{"compound": "SnPbLa2O6", "space_group": "R3", "system": "Cl_O (3-fold site), site fraction 1/24", "method": "PBEsol", "remark": "doubtful", "substitution energy [eV]": 2.8}
{"compound": "TaHf2S4Se2", "space_group": "P3m1", "system": "Fe_Ta, site fraction 1/4", "method": "PBEsol", "remark": "doubtful: it includes the strain energy of another functional's geometry", "substitution energy [eV]": 2.0}
{"compound": "La5Sb3", "space_group": "P63/mcm", "system": "Bi_Sb, site fraction 1/12", "method": "PBEsol", "substitution energy [eV]": 0.4}
{"compound": "AuFr4Br3", "space_group": "Cmmm", "system": "Ag_Au, site fraction 1/4", "method": "r²SCAN+D3(BJ)-ATM", "remark": "doubtful: it includes the strain energy of another functional's geometry", "substitution energy [eV]": 1.0}
{"compound": "Mn2CuS4", "space_group": "I41/amd", "system": "Co_Mn, site fraction 1/8", "method": "PBEsol", "substitution energy [eV]": 0.4}
{"compound": "Cr4MgS8", "space_group": "R-3m", "system": "Ti_Cr (site 2 of 2), site fraction 1/8", "method": "r2SCAN", "substitution energy [eV]": -2.1}
{"compound": "CuBa", "space_group": "R-3m", "system": "La_Ba, site fraction 1/14", "method": "PBEsol", "substitution energy [eV]": 0.1}
{"compound": "Al2Fe3Si3", "space_group": "P-1", "system": "Ge_Si (6-fold site), site fraction 1/12", "method": "SevenNet-l3i5 (machine-learned potential)", "substitution energy [eV]": 0.6}